{"compound": "methyl-functionalized amorphous SiO₂ (model of SiOCH) with 2.8 Si-CH₃/nm² and 1.4 OH/nm²", "system": "reaction [C8H17O3P]H* + Ru(EtCp)2 → [C8H17O3P]Ru(EtCp)* + EtCpH (Ru(EtCp)2 = bis(ethylcyclopentadienyl)ruthenium) at a full inhibitor layer of octylphosphonic acid (bound by OctPO3H2 + OH* → PC8H18O3* + H2O; 0.7 per nm²), lateral cell area 1.45 nm², under 10 Pa of gas", "method": "transition-state theory on rev-vdW-DF2//r2SCAN+rVV10", "remark": "not checked against measurements; an unconfirmed saddle; one patch of a glass that a learned potential made; the slab may have a lower form; with estimated vibrations", "activation energy for reaction out of the adsorbed state from the Arrhenius equation at 250 °C [eV]": 1.88, "log10 of the rate constant from the adsorbed state in s⁻¹ at 250 °C": -4.9, "log10 of the backward rate constant (s⁻¹) at 250 °C": 5.4, "log10 of the site-normalized forward reaction rate in s⁻¹ at 250 °C, treating the reaction as irreversible": -12.2}